Computed values

ordered Ga0.5Al0.5Sb [I-42d], V_Ga^× defect by r2SCAN+rVV10 with the RPA's correction → gallium vacancy energy E_vac with the random-phase approximation (RPA) correction 3.08 eV